Computed values

## Sr2ZnRuO5 (space group No. 36)
r²SCAN results
me*[100]: 8.9 m₀
me* along b: 26 m₀
electron effective mass me* along the c direction: 41 m₀

## NaLiSn2Br6 (space group No. 146)
r2SCAN+rVV10 results
mn* parallel to the (001) plane: 1.2 m₀
electron effective mass me* along the c direction: 0.97 m₀

## TlCuPaSe3 (space group Cmcm)
r2SCAN+rVV10 results
me*[100]: 2.5 m₀
me* along b: 6.0 m₀
electron effective mass me* along the c direction: 12 m₀

## C10H26O6P2Sn (space group No. 2)
r2SCAN+rVV10 results
electron effective mass along [110]: 1.7 m₀
electron mass 33° off the [1−10] direction: 3.3 m₀
electron mass 12° off the [1−11] direction: 4.7 m₀

## Sr2CeThN4 (space group No. 10)
r²SCAN results
me* along b: 4.0 m₀
electron effective mass me* at 5° from the (001) normal: 6.3 m₀
electron effective mass at 5° from the a axis: 11 m₀

## NpSCl (space group Pmmn)
r2SCAN+rVV10 results
me*[100]: 2.8 m₀
me* along b: 28 m₀
electron effective mass me* along the c direction: 45 m₀

## C26H10N4S4 (space group No. 2)
r2SCAN+rVV10 results
effective electron mass along a direction 3° from [010]: 0.65 m₀
electron mass 18° off the [101] direction: 4.2 m₀

## Cs3Tb3NpS8 (space group No. 166)
r2SCAN+rVV10 results
mn* parallel to the (001) plane: 2.6 m₀